Computed values

formula & symmetry & case & theory & result \\
\hline
MoVTe4 & P-6m2 & -4.5% uniaxial strain along [1-100], other dimensions held & DFT-HSE06 & maximum local spin moment 1.397 μ_B \\
La2MoWN6 & Pm & - & DFT-HSE06 & calculated density 8.169 g/cm³; average nearest-neighbor distance ⟨dNN⟩ 1.982 Å; unit-cell edge length a 5.678 Å; b lattice parameter 3.910 Å; lattice parameter c 5.875 Å; lattice angle β of the conventional cell 90.77 ° \\